Within DFT-HSE06, Ca1 Ga4 O10 Pb3 in P1, #1 (remark: doubtful: it includes the strain energy of another functional's geometry) is found to have an energy relative to the composition-weighted average of Ca$_{2}$Ga$_{2}$O$_{5}$ and Pb$_{2}$Ga$_{2}$O$_{5}$ in their Ima2 forms of 4.464 meV per atom.